At the r2SCAN+rVV10 level, a gain peak (mostly the O-C stretch of CH3 bonded to O) in the infrared difference spectrum (after less before, reacting groups only, field normal to the surface, 20 cm-1 line width) of the step O-H* + Hf(MeCp)2Me(OMe) → O-Hf(MeCp)Me(OMe)* + MeCpH on α-cristobalite SiO2(101) with 4.9 single silanols per nm² (1.6 nm² cell) (remark: not checked against measurements; the product may have lower forms) shows an infrared intensity gained (per cell, as that of one line of the same height) of 49 km/mol.
At the r2SCAN+rVV10 level, a gain peak (mostly the symmetric C-H stretch of CH3 bonded to Si) in the infrared difference spectrum (after less before, reacting groups only, field normal to the surface, 20 cm-1 line width) of the step Si-H* + SiMe3(NMe2) → Si-SiMe3* + HNMe2 on H-terminated Si0.5Ge0.5(100)-(2×1) (one H per dimer atom) (computational cell 1.2 nm² in area) (remark: not checked against measurements; one random arrangement of the alloy; the product may have lower forms) shows an infrared intensity gained (per cell, as that of one line of the same height) of 6.3 km/mol.